{"formula": "CaAu2Zn4", "sg": "P42/mnm", "xc": "r²SCAN", "quadrupole coupling size (Zn) [MHz]": 12.6, "highest NQR line (Zn) [MHz]": 3.75}
{"formula": "KRu(PO4)2", "sg": "#2", "xc": "r²SCAN", "volume [Å³ per atom]": 13.9}